First-principles data

When Ta3SiC2 [P63/mmc] is calculated with r²SCAN, the density is 12.87 g/cm³, the energy above competing phases is 77 meV/atom, the cohesive energy is 7.87 eV/atom and the states at Fermi level is 0.47 per eV per atom.
When Cd4Ru3Ta2 [I4/mmm, No. 139] is calculated with r²SCAN, the density is 11.47 g/cm³, the cohesive energy is 4.55 eV/atom and the states at Fermi level is 0.404 per eV per atom.
When ordered Na0.5Li0.5Zn2Ta2F15 [P2/c, No. 13] is calculated with r²SCAN, the density is 4.62 g/cm³ and the cohesive energy is 4.85 eV/atom.
When GePtS [Pca21, No. 29] is calculated with r²SCAN, the density is 9.69 g/cm³, the energy above competing phases is -213 meV/atom and the cohesive energy is 4.85 eV/atom.
We ran GGA-PBEsol on Ir (iridium) and found that its density is 22.72 g/cm³, its energy above competing phases is 0 meV/atom and its states at Fermi level is 0.90 per eV per atom. Measurements on Ir (Fm-3m) find a density of 22.42 g/cm³ (fcc, 293 K).
We ran r²SCAN on TiAl3-type Ga3Ta and found that its density is 10.41 g/cm³, its energy above competing phases is 5 meV/atom, its cohesive energy is 4.32 eV/atom and its states at Fermi level is 0.16 per eV per atom.
When MgMn4N5 [I4/m] is calculated with r²SCAN, the density is 5.68 g/cm³, the energy above competing phases is 12 meV/atom, the cohesive energy is 4.54 eV/atom and the states at Fermi level is 0.14 per eV per atom.
We ran r²SCAN+rVV10 on Y2S3 (yttrium sulfide) [Fddd, No. 70] and found that its density is 3.54 g/cm³, its energy above competing phases is 26 meV/atom and its cohesive energy is 5.98 eV/atom. Experiment gives Y2S3 (P21/m) a cohesive energy of 5.91 eV per atom (heats of formation). Experiment gives Y2S3 (δ, P21/m) a density of 3.87 g/cm³.
When Ga15RhON15 [Cm] is calculated with r²SCAN, the density is 6.17 g/cm³, the energy above competing phases is 112 meV/atom and the cohesive energy is 4.42 eV/atom.
We ran GGA-PBEsol on NaPd3AsP5 [C2/c] and found that its density is 5.54 g/cm³.
We ran r²SCAN on ordered Ta0.5Nb1.5O3 [R-3, No. 148] and found that its density is 6.75 g/cm³, its energy above competing phases is -22 meV/atom and its cohesive energy is 7.07 eV/atom.
When Co4PaTe [R3m, No. 160] is calculated with r²SCAN, the density is 10.69 g/cm³, the energy above competing phases is 308 meV/atom, the cohesive energy is 4.61 eV/atom and the states at Fermi level is 0.41 per eV per atom.